At the r2SCAN+U level, CuNi2O3 (Ama2, No. 40) shows a density of 6.75 g/cm³ and an energy above competing phases of 46 meV/atom. According to r2SCAN, CKN (Cc, No. 9) has a density of 1.60 g/cm³, an energy above competing phases of 123 meV/atom and a cohesive energy of 4.79 eV/atom. As measured, CKN (cubic, Fm-3m) has a density of 1.52 g/cm³. According to r2SCAN+rVV10, IrPtSbSiSn (P2_1, No. 4) has a volume of 19.3 Å³/atom. According to HSE06, monoclinic CrS has an energy of formation of -1.03 eV/atom. As measured, it has a formation enthalpy of -155.6 kJ/mol (monoclinic, 298 K). According to r2SCAN, LiMnOs3 (P-3m1, No. 164) has a volume of 14.6 Å³/atom. According to r2SCAN+rVV10, BaCa4Te5 (I4/mmm, No. 139) has a bulk modulus of 39 GPa. According to r2SCAN+rVV10, Hf3Te5 (C2/c, No. 15) has a net moment of 0.00 μB/atom. According to r2SCAN, Ca6LiNi3O12 (R-3, No. 148) has a shear modulus of 73 GPa and a Young's modulus of 184 GPa. At the r2SCAN level, CuGaIn2O5 (C2/m, No. 12) shows a density of 6.30 g/cm³ and a cohesive energy of 4.52 eV/atom. At the r2SCAN level, In2Ge3N4 (C2/m) (no spin) shows a volume of 15.2 Å³/atom. According to r2SCAN+U, Mo3O5 (P-3) has a computed band gap of 1.16 eV. According to r2SCAN+rVV10, Al2S5Te (C2/m, No. 12) has an energy of formation of -0.76 eV/atom. According to PBEsol, LiFeRh4Al6 (P4/mmm) has a computed band gap of 0.00 eV. According to r2SCAN, B3Ni (Pnma, No. 62) has an energy of formation of 0.20 eV/atom. At the r2SCAN level, BiCu5Y2 (Cmcm, No. 63) shows a volume of 18.7 Å³/atom. At the r2SCAN+rVV10 level, Li8TeCl6 (Fm-3m) shows a shear modulus of 14 GPa and a Young's modulus of 34 GPa. At the r2SCAN level, FeNb5O14 (P-1, No. 2) shows a volume of 13.4 Å³/atom. According to r2SCAN+DMFT at 600 K with a fixed double counting, paramagnetic, L12 Rh3Sc has a paramagnet's gap by DMFT of 0.0 eV, a mass enhancement by DMFT of 1.12, an electronic heat capacity coefficient γ by DMFT, per formula unit of 7.7 mJ/(mol K²), a largest instantaneous local moment along one axis by DMFT of 1.20 μB and a paramagnet's largest lasting local moment along one axis by DMFT of 0.06 μB. According to r2SCAN, Co3Ge4MnNi4 (Pnnm, No. 58) has a net moment of 0.11 μB/atom. At the r2SCAN+DMFT at 600 K with a fixed double counting, paramagnetic level, Co8Fe7Sn (R-3m, No. 166) shows a paramagnet's gap by DMFT of 0.0 eV, a largest instantaneous local moment along one axis by DMFT of 2.73 μB and a paramagnet's largest lasting local moment along one axis by DMFT of 2.51 μB. At the r2SCAN+rVV10 level, chalcopyrite-type LiN2P shows a density of 2.97 g/cm³, an energy above competing phases of -216 meV/atom and a cohesive energy of 4.70 eV/atom. According to r2SCAN+U, Li2FeIn2O5 (Cm) has a density of 5.88 g/cm³ and an energy above competing phases of 35 meV/atom. At the r2SCAN+rVV10 level, Ag3As (Imm2, No. 44) shows an energy of formation of 0.11 eV/atom. According to r2SCAN+U+rVV10, NiCoSnO5 (Cc) has a computed band gap of 0.50 eV. According to r2SCAN+U, Mg5Ni2O8 (Immm, No. 71) has an energy of formation of -2.39 eV/atom. According to r2SCAN+U, FeO4V (Cc, No. 9) has an energy above competing phases of 57 meV/atom. At the r2SCAN level, FeHf2N5Zr (Cmc2_1, No. 36) shows a largest atomic moment of 3.27 μB and a magnetisation of 0.00 T. At the HSE06 level, Al2Mo4O9 (P-3c1, No. 165) shows a computed least direct gap of 1.81 eV and a density of 6.36 g/cm³. According to r2SCAN, YTiN2 (P3) has a volume of 12.6 Å³/atom. According to r2SCAN+rVV10, CoHf2Se6 (C2/m, No. 12) has a net moment of 0.00 μB/atom. According to r2SCAN, Ir25Mn3 (R3, No. 146) (remark: the magnetic order is undecided) has a largest atomic moment of 3.55 μB, a magnetisation of 0.08 T, a size of the spin polarisation at Fermi level of 1 % and a lead of parallel spins over the best other order of -72 meV per magnetic atom. At the r2SCAN level, AgCu2Ir (P-3m1, No. 164) (spin-unpolarized) shows a volume of 13.8 Å³/atom.